Compound  Symmetry  System  Method  Remark  Surface energy [J/m²]
(131)-oriented monoclinic TiNb4C4 surface  C2/m  -  DFT (r2SCAN)  -  2.38
Tl2Hg3Te4  C2/c  (111) surface  r2SCAN+rVV10  -  0.32
(11-23)-oriented rhombohedral CdSnBiSb surface  R3m  -  RPBE  -  0.17
Sc2SiTe  R-3m  (10-17) surface  r2SCAN+rVV10  -  0.98
Ca3SnSe4  Pmmm  (102) surface  r2SCAN+rVV10  -  0.48
(001)-oriented monoclinic Sc8Sb4S3 surface  C2/m  -  DFT (r2SCAN)  -  0.48
(11-1)-oriented monoclinic Li2In2SiS6 surface  Cc  -  r2SCAN+rVV10  may be polar  0.56
(112)-oriented tetragonal ErPt2Si2 surface  I4/mmm  -  DFT (r2SCAN)  -  1.39
(102)-oriented tetragonal Ni5SiB surface  P4/mmm  -  DFT (r2SCAN)  -  2.51
Al4B6O15  R3  (02-21) surface  DFT (r2SCAN)  -  1.20
(11-1)-oriented monoclinic Cu2Ga2SeS3 surface  C2  -  DFT (r2SCAN)  -  0.50
(112)-oriented tetragonal Y2CuIn8 surface  P4/mmm  -  DFT (r2SCAN)  -  0.68